DFT results

formula, system, method, remark, onset of the O K-edge absorption (where the cross-section reaches 0.25 Mb) [eV], centroid of the O K-edge absorption (over 528 to 548 eV) [eV], peak energy of the O K-edge absorption (1st of 3 peaks) [eV], peak energy of the O K-edge absorption (2nd of 3 peaks) [eV], peak energy of the O K-edge absorption (3rd of 3 peaks) [eV]
amorphous Ga-Zn oxide (Ga:Zn = 1:2), "O atom (neighbours Ga at 1.83 Å (which has 4 O), Ga at 1.84 Å (4 O), Zn at 1.97 Å (4 O)), defect-free, quenched sample 2, 1 eV broadening, energy scale calibrated to ZnO's measured peak", r²SCAN with a full core hole, such values missed their lab check; a learned potential made the glass, 532.74, 538.95, 535.5, 537.2, 544.8